Simulation summary

| compound | symmetry | case | functional | remark | result | experiment |
|---|---|---|---|---|---|---|
| InGaSb2 | Pmc21 | (110) surface, 11.6 Å film | hybrid DFT (HSE06) | - | calculated minimum direct band gap 1.207 eV | bulk Ga0.5In0.5Sb (alloy, F-43m): band gap 0.43 eV |
| ordered Zr0.75Ti0.25Te2 | - | Bi-for-Te substitution (next to 1 Ti and 2 Zr) in a sheet, substitution level 1/24 | DFT (r2SCAN) | doubtful | substitution energy 1.75 eV | - |
| MoRu2Co | P-6m2 | - | PET-OMat-S (machine-learned potential) | - | volume 13.6 A^3/atom | - |
| Na3Mg2BiO6 | C2/m | - | hybrid DFT (HSE06) | - | calculated E_LUMO − E_HOMO 3.572 eV | - |